Within HSE, Sc on Hf's site next to interstitial Li in monoclinic HfO2 (P21/c) (charge +1, spin 1/2, about C1 symmetry, nucleus: Hf with 7 O at 2.04 to 2.21 Å, 2.21 Å from the atom with the most spin) (remark: the isotropic part lacks core polarization) is found to have a smallest-magnitude principal value of the ¹⁷⁷Hf hyperfine tensor of -12.5 MHz, a ¹⁷⁷Hf principal hyperfine coupling constant (middle by magnitude) of -13.3 MHz and a ¹⁷⁷Hf HFC principal value A$_{ii}$ (greatest in magnitude) of -14.6 MHz.